reaction Ni(tmeda)* → Ni* + tmeda* on Al/Ni-terminated NiAl(110), tmeda: tetramethylethylenediamine | rev-vdW-DF2 (remark: DFT didn't follow the whole path) | nickel-nitrogen distance in the activated complex (bond being broken): 2.78 Å | magnitude of the imaginary frequency at the transition state in the rigid-slab approximation: 34 cm-1 | q$_{Bader}$(ads) at the TS: -0.77 e | change in forward activation energy on including zero-point energy: -0.06 eV